First-principles data

r2SCAN+rVV10 gives Ge$_{11}$Sb in P$\bar{4}$m2, tetragonal a magnetic moment per atom of 0.00 μB per atom. r2SCAN+rVV10 predicts that CsTh2As2P in P3m1 has a magnetic moment per atom of 0.00 μB per atom. r²SCAN predicts that Ge$_{2}$N$_{6}$Ti$_{3}$ in R$\bar{3}$m, rhombohedral has a magnetic moment per atom of 0.00 μB per atom. r²SCAN gives LuScPd in C2/m a magnetic moment per atom of 0.00 μB per atom. r²SCAN predicts that Al$_{2}$Ba$_{2}$GeO$_{3}$ in R32, rhombohedral has a magnetic moment per atom of 0.00 μB per atom. r2SCAN+rVV10 gives Cs$_{11}$InNb$_{4}$S$_{12}$Te$_{4}$ in P1, triclinic a magnetic moment per atom of 0.00 μB per atom. r2SCAN+rVV10 gives B$_{2}$HgO$_{6}$Sn in R$\bar{3}$, rhombohedral a magnetic moment per atom of 0.00 μB per atom. r2SCAN+rVV10 predicts that ClO$_{12}$Sb$_{4}$Tl$_{2}$Y in R$\bar{3}$, rhombohedral has a magnetic moment per atom of 0.00 μB per atom. r²SCAN gives LuYCl6 in Fdd2 a magnetic moment per atom of 0.00 μB per atom. r²SCAN predicts that HfZr35Ni11N12Po in P1 has a magnetic moment per atom of 0.00 μB per atom. r²SCAN predicts that SiZr in I4$_{1}$/amd, tetragonal has a magnetic moment per atom of 0.00 μB per atom. r2SCAN+rVV10 predicts that Cu$_{3}$Te$_{12}$Y$_{7}$ in P1, triclinic has a magnetic moment per atom of 0.00 μB per atom. r²SCAN gives CsScSe$_{2}$ in R3m, rhombohedral a magnetic moment per atom of 0.00 μB per atom. r2SCAN+rVV10 predicts that Se$_{3}$Y$_{2}$ in C2/c, monoclinic has a magnetic moment per atom of 0.00 μB per atom. r²SCAN predicts that Ti5CN3 in R-3m (remark: the magnetic order is undecided) has a magnetic moment per atom of 0.04 μB per atom. HSE06 gives Ba$_{3}$O$_{5}$Ti in P3$_{1}$21, trigonal a magnetic moment per atom of 0.00 μB per atom. r²SCAN gives ZrMnSi in Pnma a magnetic moment per atom of 0.00 μB per atom. HSE06 gives pyrophanite (MnTiO3) in R-3 a magnetic moment per atom of 0.00 μB per atom. r2SCAN+rVV10 predicts that O$_{4}$Sr$_{5}$ in C2/m, monoclinic has a magnetic moment per atom of 0.00 μB per atom. r²SCAN gives MgO$_{4}$SnZn in Imma, orthorhombic a magnetic moment per atom of 0.00 μB per atom. r²SCAN gives Ba2HfTaO6 in P-3m1 a magnetic moment per atom of 0.00 μB per atom. r²SCAN gives ZrFe4P2 in P42/mnm a magnetic moment per atom of 1.34 μB per atom. r²SCAN predicts that B$_{2}$Eu$_{2}$O$_{5}$ in P$\bar{1}$, triclinic (remark: the magnetic order is undecided) has a magnetic moment per atom of 1.56 μB per atom. r2SCAN+rVV10 predicts that Ac$_{2}$MgS$_{6}$Ti in P2$_{1}$/c, monoclinic has a magnetic moment per atom of 0.00 μB per atom. r²SCAN gives Cu$_{3}$Te in R$\bar{3}$m, rhombohedral a magnetic moment per atom of 0.00 μB per atom. r²SCAN gives AuB$_{24}$Co$_{35}$Y$_{12}$ in Cmmm, orthorhombic (remark: the magnetic order is undecided) a magnetic moment per atom of 0.02 μB per atom. HSE06+D3 gives TlCdO(OH)2F in P21 a magnetic moment per atom of 0.00 μB per atom. r2SCAN+rVV10 gives Ag$_{15}$CdIn$_{15}$MnS$_{16}$Se$_{16}$ in P2, monoclinic (remark: the magnetic order is undecided) a magnetic moment per atom of 0.08 μB per atom. r²SCAN predicts that CsNa$_{2}$S$_{4}$V in I$\bar{4}$2m, tetragonal has a magnetic moment per atom of 0.00 μB per atom. r²SCAN predicts that Nb$_{3}$Pd$_{5}$Rh$_{8}$ in C2/m, monoclinic has a magnetic moment per atom of 0.00 μB per atom. r²SCAN gives BiCe₁₅O₃₂ in Im3̄m (remark: the magnetic order is undecided) a magnetic moment per atom of 0.02 μB per atom. r²SCAN gives IrPt$_{3}$S$_{4}$ in Cmmm, orthorhombic a magnetic moment per atom of 0.00 μB per atom.